DFT results

Crystal  Space group  Case  Functional  Remark  Result
(110) beryllium telluride surface  #216  11.9 Å thick film  PBE  doubtful: it includes the strain energy of another functional's geometry  specific surface energy 0.41 J m⁻²
L12 MnPt3  #221  copper substituting for manganese, 1-in-8 replacement  PBE  -  length of lattice vector a 3.922 Å; average of the 12 shortest interatomic distances from the doping site 2.773 Å; relative change in volume per atom -0.437 %
Mn3Ir  P63/mmc  (10-10) surface, 4.4 Å film  LDA  doubtful  N(E) within ~0.2 eV of E_F 1.436 states/eV per atom
ordered Ge0.25Sn0.125Si0.625  #160  -  PET-OMAD-S (machine-learned potential)  -  volume per atom 22.2 Å³ per atom